Calculated properties

1. K3BiTe3 (P213): r2SCAN+rVV10 modulus of rigidity (G) 8 GPa, E 19 GPa
2. Mg1 Sn3 Te4 (Pm3̄m, no. 221): r2SCAN+rVV10 modulus of rigidity (G) 31 GPa, E 76 GPa